DFT results

TiFeRuRh (F4̄3m) / r2SCAN meta-GGA / optical dielectric constant (real part, 633 nm): 15 / Im(ε) at 633 nm: 37
MgPd3 (I4/mmm) / r2SCAN meta-GGA / optical dielectric constant (real part, 633 nm): -1.1 / Im(ε) at 633 nm: 23